r2SCAN molecular dynamics run on monolayer of MoS2, then modified (S replaced by O: 2.9 per nm²), recoil ejection of MoO from the surface, kick along the outward normal to the group MoO as a whole with ligands that it shared with its neighbours, which has 4 Mo-S, 1 Mo-O and 2 O-Mo bonds to the surface and whose Mo lies 1.66 Å below the highest atom, 1.40 nm² cell at 0 K, one trajectory after a recoil of 19.29 eV finished: restoring force on MoO at 9.31 fs = 11.7 eV/Å, restoring force on MoO at 20.25 fs = 8.28 eV/Å, restoring force on MoO at 32.72 fs = 0.70 eV/Å, restoring force on MoO at 46.12 fs = 1.33 eV/Å, restoring force on MoO at 60.26 fs = 2.48 eV/Å, restoring force on MoO at 75.11 fs = 3.68 eV/Å